First-principles data

At the harmonic transition-state theory on optB88-vdW//rev-vdW-DF2 level, H atom transfer from adsorbed AlH2Cl to the Al-terminated Ni2Al3(10-11) surface, leaving AlHCl* (remark: the same calculation in rev-vdW-DF2 missed its lab check on barriers) shows a log10(k1/s⁻¹), forward step, T = 200 °C of 8.1, a log10(k1/s⁻¹), forward step, T = 300 °C of 9.0, a log10(k1/s⁻¹), forward step, T = 400 °C of 9.7, a base-10 logarithm of the per-site reverse rate constant in s⁻¹ at 300 °C and unit coverages of 8.8 and a reactive sticking coefficient at 300 °C (log10) of 0.0.

At the HSE06 on r2SCAN geometries level, a Ga atom (neighbours O at 1.85, 1.86 and 1.89 Å; H at 2.10 Å; nearest metal Ga at 2.70 Å; 1.72 Å from the defect) with the most spin in its sphere at an O vacancy holding one H (charge 0; as H on metal; the missing O was bonded to 3 Ga; nearest metals Ga at 1.6 Å, Ga at 1.7 Å, Ga at 2.3 Å, Ga at 3.3 Å and Ga at 3.4 Å) in amorphous ternary oxide containing gallium and zinc in a mole ratio of 5 to 1 (remark: a learned potential made the glass; this form is never the stable one in HSE06) shows a s-projected atomic spin population (PAW sphere) of 0.132 electrons, a spin-up minus spin-down p occupancy of the atom's PAW sphere of 0.103 electrons and a net spin of d character in the atom's projector augmented-wave sphere of 0.006 electrons.

According to DFT (r2SCAN), an oxygen vacancy defect next to a scandium-on-hafnium substitution (v(O)–Sc(Hf)) in ordered Hf0.5Zr0.5O2 [Pc] (polar orthorhombic phase, Hf and Zr in alternate (001) planes, charge -1, on the O site with 2 Hf at 2.13 to 2.25 Å and 2 Zr at 2.13 to 2.26 Å) (remark: such values missed their lab check, which had only other elements; the frozen core may make Hf's shifts 10 to 20% too large) has a Hf 4f XPS binding energy shift from the pristine host (initial-state approximation, one atom 2.7 Å away from the defect center) of -0.53 eV.

According to LAK ΔSCF on r2SCAN geometries, an O atom (of a hydroxyl; neighbours In at 2.17 Å (which has 6 O), In at 2.19 Å (6 O), In at 2.34 Å (5 O); H at 0.992 Å; 0.99 Å from the defect) at interstitial H (charge -1; as a hydroxyl; nearest metals In at 2.5 Å, In at 2.6 Å, Ga at 2.6 Å, In at 2.6 Å and In at 2.8 Å) in amorphous In-Ga-Zn-O (In:Ga:Zn = 3:2:1) (remark: a learned potential made the glass; it may ionize in a larger cell; metals trap two of the electrons, and in HSE06 such forms are almost never as stable as charge +1; without the cell's charged background, about 0.2 eV higher per unit of positive charge) has an oxygen 1s core-level binding energy minus its mean value in the film without defects of 1.10 eV.

According to PW6B95-D3(BJ)//ωB97X-D3(BJ), the gas-phase oxidative addition TaHCp2 + CH3OH → TaH2(CH3O)Cp2 (remark: the same calculation in ωB97M-V missed its lab check on transition metals' reaction enthalpies; strong spin-orbit coupling is left out; the path may end in a higher isomer of the product) has a H(products) − H(reactants) at 298 K of -143.6 kJ/mol.

According to RPBE//rev-vdW-DF2, Al(CH3CH(CH2)CH3)* dissociating to Al* + CH3CH(CH2)CH3* on RuAl(110) terminated by both Al and Ru has an activation barrier relative to the adsorbed reactant of 1.26 eV.

At the DFT (r2SCAN) level, an interstitial hydrogen atom next to an oxygen-on-nitrogen substitution (H(i)–O(N)) in β-Si3N4 (on the N site with 3 Si neighbours at a mean 1.73 Å, net spin 0 μB at charge +2 and 1 μB at charge +1) (remark: one charge is never the lowest (negative U); the pair isn't bound at some charges; the carrier changes its orbital on the way; such barriers missed their lab check, and real ones can be far lower) shows a classical h⁺ capture barrier (CCD curve crossing, q_initial = +1) of 0.51 eV.

According to optB88-vdW on rev-vdW-DF2 geometries, an ordered monolayer of the thiol C8H18S (R-SH → RS* + ½ H2, R = octyl) on bare Nb(110) (5.21 molecules per nm², 2 per cell) (remark: this kind of calculation missed its lab check; such changes were mostly too negative; noisy by about 0.05 eV) has a work function shift ΔΦ on coating of -2.29 eV.

At the PBEsol on HSE06 geometries level, Ca on Al's site next to Zr on Al's site in alpha-Al2O3 [R-3c] (charge +1, spin 1/2, about C1 symmetry, nucleus: O with 3 Al at 1.86 to 1.93 Å, 1 O at 2.12 Å and 1 Ca at 2.13 Å, 2.12 Å from the atom with the most spin) shows a ¹⁷O A_iso of -47.4 MHz, a ¹⁷O dipolar hyperfine coupling T (A∥ = a_iso + 2T) of -59.0 MHz, a nuclear quadrupole coupling constant of ¹⁷O of -4.83 MHz and a net unpaired spin inside the atomic Voronoi polyhedron of 0.365 electrons.

At the HSE06-D3(BJ)//r2SCAN+rVV10 level, the reaction ZrCl4 → ZrCl3* + Cl* (dissociative adsorption) on bare α-quartz SiO2(0001), closed by siloxane bridges (1.44 nm² cell) (remark: one edge is a state of the slab's back) shows a calculated initial band gap Eg of the thin slab with its surface states of 7.71 eV, an ε_HOMO of the starting slab relative to the vacuum level of -9.72 eV, a pre-reaction slab LUMO (vs. vacuum) of -2.01 eV and a calculated thin-slab band gap including surface states at the transition state of 5.73 eV.

According to HSE06 on r2SCAN+rVV10 geometries, nonpolar layered hexagonal AlN with its layers held flat and silicon substituting for 4.17% of the cations and carbon for 4.17% of the anions (stress-free, one quasi-random Al46Si2C2N46 cell) (remark: not checked against measurements) has a VBM relative to wurtzite, aligned at the anions of 0.87 eV and a conduction-band offset relative to the wurtzite phase, aligned at the anions of 0.29 eV.

At the HSE06 on r2SCAN geometries level, an O atom (bonded to 1 In and 3 Zn; 2.91 Å from the defect) at interstitial H (charge -1; as a hydroxyl; nearest metals Zn at 2.4 Å, Zn at 2.5 Å, Zn at 2.7 Å, Zn at 2.8 Å and Zn at 2.8 Å) in amorphous In-Zn oxide (In:Zn = 1:5) (remark: such values missed their lab check; a learned potential made the glass; it may ionize in a larger cell; metals trap two of the electrons, and in HSE06 such forms are almost never as stable as charge +1) shows a ¹⁷O quadrupolar coupling constant C_Q of -2.49 MHz.

At the HSE06 on r2SCAN geometries level, bulk ZnTe (F-43m) in which 3.12% of the tellurium sites are occupied by iodine (impurity density 5.6×10²⁰ cm⁻³) (periodic array of neutral dopants, at the undoped r2SCAN+rVV10 lattice, no spin-orbit coupling) (remark: this method missed its lab check) shows a BM shift (undoped host, RBA, same electron density n) of 0.685 eV, an electron optical mass (pristine host, rigid-band model, same carrier concentration) of 0.246 m_e and an unscreened free-carrier plasma energy from rigid filling of the undoped host's conduction bands to the same electron concentration of 1.76 eV.

At the DFT (r2SCAN) level, an O atom (bonded to 3 In and 1 Ga; 3.36 Å from the defect) at an O vacancy (charge 0; the missing O was bonded to 1 In and 2 Ga; nearest metals In at 1.8 Å, Ga at 1.8 Å, Ga at 3.0 Å, Ga at 3.1 Å and Ga at 3.5 Å) in amorphous ternary oxide containing indium and gallium in a mole ratio of 1 to 5 (remark: not checked against measurements; a learned potential made the glass; with the core hole its sign may differ) shows an initial-state chemical shift of the O 1s binding energy from its mean in the defect-free film of 0.46 eV and an initial-state chemical shift of the O 1s XPS binding energy from the same atom's defect-free value of -0.48 eV.

At the DD-r2SCAN level, an iridium-on-gallium substitution (Ir(Ga)) in monoclinic Ga2O3 (in its lowest form at each charge) (remark: not checked against measurements) shows a minimum principal component of the elastic dipole tensor for q = 0 (positive = expansive) of 2.7 eV, an intermediate eigenvalue of the elastic dipole tensor in charge state 0 (positive for lattice expansion) of 5.3 eV and a maximum eigenvalue of the elastic dipole tensor Pij for q = 0 (positive = expansive) of 6.4 eV.

At the r2SCAN on r2SCAN+rVV10 geometries level, one Kr atom in MgAl2O4 (amorphous) (at one cell's lowest site, centred 1.63 Å from the nearest atom of the undisturbed glass, closest contact Kr to O 2.63 Å) (remark: not checked against measurements; a learned potential made the glass; bonds of the glass change) shows an E(host + dissolved gas) − E(host) − E(free gas) of 3.10 eV.